Computed values

Compound	Symmetry	Case	Functional	Electric field gradient V_zz at the H site [10²¹ V/m²]	Asymmetry parameter of the electric field gradient at the hydrogen site	C_Q(²H) [MHz]	Highest ²H NQR frequency [MHz]
Al3V(OH)12	P1	element: H	r2SCAN+rVV10	3.98	0.08	0.275	0.212